Formula & Method & Remark & Segregation energy relative to the same defect in bulk NiAl (negative = favourable) [eV] \\
\hline
diffusion of the pair of substitutional W and a vacancy on Ni sites along the Σ5 (310)[001] symmetric tilt grain boundary in CsCl-type NiAl & r2SCAN & not checked against measurements & -1.32 \\